First-principles data

crystal, symmetry, system, functional, result
trigonal AlCo2Si2, P-3m1, "(10-10) surface plane, a half layer of Al termination above CoSi", DFT (r2SCAN), "Al surface-atom displacement along the outward normal, referenced to the slab center 0.04 angstrom"
monoclinic Bi3AsSe3, P21/m, "(10-1) surface plane, Se termination above Se and Bi", r2SCAN+rVV10, "Se surface-atom displacement along the outward normal, referenced to the slab center 0.05 angstrom"
orthorhombic VAlO4, C2221, "(100) surface plane, Al termination above 2 O", DFT (r2SCAN), "Al surface-atom displacement along the outward normal, referenced to the slab center -1.87 angstrom"
LaRh2SnGe, P4/nmm, "(101) surface, ending in La over RhSn", DFT (r2SCAN), "La surface-atom displacement along the outward normal, referenced to the slab center -0.45 angstrom"
B-type Sc2O3, -, "(100) surface plane, a half layer of O termination above ScO", DFT (r2SCAN), "O surface-atom displacement along the outward normal, referenced to the slab center -0.26 angstrom"
hexagonal GaCa3Na3P4, P63mc, "(10-10) surface plane, Ca termination above 2 Na", DFT (r2SCAN), "Ca surface-atom displacement along the outward normal, referenced to the slab center -0.30 angstrom"
triclinic BaCuO4, P-1, "(001) surface plane, O termination above BaO", DFT (r2SCAN), "O surface-atom displacement along the outward normal, referenced to the slab center 0.14 angstrom"
NdNi2Sn2, P4/nmm, "(101) surface, ending in Nd over NiSn", DFT (r2SCAN), "Nd surface-atom displacement along the outward normal, referenced to the slab center -0.37 angstrom"
Co2C, Pnnm, "(101) surface, ending in Co over C", DFT (r2SCAN), "Co surface-atom displacement along the outward normal, referenced to the slab center -0.26 angstrom"
monoclinic VAs2, C2/m, "(001) surface plane, As termination above V", DFT (r2SCAN), "As surface-atom displacement along the outward normal, referenced to the slab center -0.37 angstrom"
tetragonal RhFe2Cr, I4/mmm, "(101) surface plane, a half layer of Cr termination above Fe", DFT (r2SCAN), "Cr surface-atom displacement along the outward normal, referenced to the slab center -0.04 angstrom"
stannite-type InZn2CuSe4, -, "(101) surface plane, a half layer of Cu termination above Se", DFT (r2SCAN), "Cu surface-atom displacement along the outward normal, referenced to the slab center -0.94 angstrom"